Calculated properties

## Mo3Ru (Pm-3n), (211) surface
RPBE results
RPBE-calculated adsorption energy E<sub>ads</sub> for OH: -0.98 eV

## Li<sub>9</sub>SrPd<sub>3</sub>(11-2) (C2/m, No. 12)
r2SCAN+rVV10 results
surface energy: 0.68 J/m2

## Lu2Cu2Sn (P4/mbm), (210) surface
DFT-r2SCAN results
E<sub>vac</sub> − E<sub>F</sub>: 4.15 eV

## ZrFeCo (Imma, No. 74)
DFT-r2SCAN results
largest site-resolved magnetic moment: 2.56 Bohr magnetons
J<sub>s</sub>: 0.75 T
abs(P(E<sub>F</sub>)): 14 %
FM stabilisation energy against the most favourable competing order: 35 meV per magnetic atom